When WOCl4/NiSi(010), clean surface, Pnma setting (b shortest) (molecularly adsorbed at 0.89 per nm²) is calculated with r²SCAN+rVV10 (remark: the thin slab distorts; the surface is metastable, as it has a lower form; at best metastable, as a reacted form is lower in r2SCAN+rVV10), the largest change in W-O bond length on adsorption is 0.152 Å.